Ge₂SnF₈ in C2/m, sheet, 1 layer
functional: optB88-vdW
electron effective mass: 0.71 m_e

A15 Mo₃Si in Pm3̄n, indium substitutional on molybdenum (In_{Mo}), 1 in 24
functional: r2SCAN+SOC
average DOS within approximately ±0.4 eV of the Fermi level: 0.489 states/eV per atom